DFT results

Within r2SCAN+rVV10, near-interface regular Si–O bond, a-SiO2 on a-InGaZnO4 (0.1 Å into the amorphous InGaZnO4 from interface 2, total charge 0, reaction: Si-O + HF → Si-F + H-O) (remark: one path at one site in one model; may include a change elsewhere in the stack; not checked against measurements) is found to have a formation energy of the initial state from the neutral site and gas-phase HF of -0.27 eV, a transition-state energy relative to the isolated neutral site and gas-phase HF of 1.19 eV and a final-state energy relative to the isolated neutral site and gas-phase HF of -0.03 eV.
near-interface regular Al–O bond, a-ZrO2 on a-Al2O3 (1.0 Å into the amorphous Al2O3 from interface 1, total charge 0, reaction: among the atoms of Al-O + HF, a step that breaks Zr-F, Zr-F, O-Al, O-H and Al-O and forms O-H, Al-F and Al-F) was studied in HISS (remark: one path at one site in one model; an end point may not be fully relaxed; not checked against measurements), where its formation energy of the initial state from the neutral site and gas-phase HF equals -0.21 eV and its final-state energy relative to the isolated neutral site and gas-phase HF equals -0.48 eV.
near-interface regular Zn–O bond, a-HfO2 on a-InGaZn4O7 (1.9 Å into the amorphous InGaZn4O7 from interface 2, total charge 0, reaction: among the atoms of Zn-O + HF, a step that breaks Zn-O, Zn-F, O-Hf, Hf-O and O-H and forms Zn-F, O-Hf, O-H and Hf-O) was studied in HISS (remark: one path at one site in one model; may include a change elsewhere in the stack; not checked against measurements), where its formation energy of the initial state from the neutral site and gas-phase HF equals -1.16 eV and its final-state energy relative to the isolated neutral site and gas-phase HF equals -0.75 eV.
a regular Hf-O bond near the interface of amorphous HfO2 on amorphous InGa3Zn2O8 (1.6 Å into the amorphous HfO2 from interface 2, total charge 0, reaction: Hf-O + HF → Hf-F + H-O) was studied in HISS (remark: one path at one site in one model; the start was held apart, and is no minimum; not checked against measurements), where its formation energy of the initial state from the neutral site and gas-phase HF equals 0.85 eV.
Within HISS, near-interface regular Zn–O bond, a-HfO2 on a-InGaZnO4 (0.4 Å into the amorphous HfO2 from interface 1, total charge 0, reaction: among the atoms of Zn-O + HF, a step that breaks Ga-O, Ga-O, Zn-O, Zn-O, O-H, Hf-O and Hf-O and forms Zn-O, O-H and Hf-O) (remark: one path at one site in one model; not checked against measurements) is found to have a formation energy of the initial state from the neutral site and gas-phase HF of -1.38 eV and a final-state energy relative to the isolated neutral site and gas-phase HF of -1.75 eV.